formula	symmetry	case	functional	remark	result
TaMnGe	P-62m	-	r2SCAN meta-GGA	the magnetic order is undecided	net magnetic moment μ 0.27 μB per atom
SrHfB2O6	R-3	-	r2SCAN's bands and phonons, by Fröhlich's formula	-	larger of the electron and hole Fröhlich coupling constants, using r2SCAN phonons 5.0
Sc4GeS2	Cmcm	(023) surface	r2SCAN meta-GGA	-	E_surf 1.09 J/m2
Sn3Zn3Sb6O16	Pccm	-	r2SCAN meta-GGA	-	Wulff-averaged surface energy 0.37 J/m2; largest {hkl} Wulff area fraction 47 %; flatness of the Wulff polyhedron 1.68; elongation of the Wulff shape 1.48; equilibrium crystal shape (ECS) sphericity Ψ 0.80; E_f of a 5 nm nanoparticle -1.419 eV per atom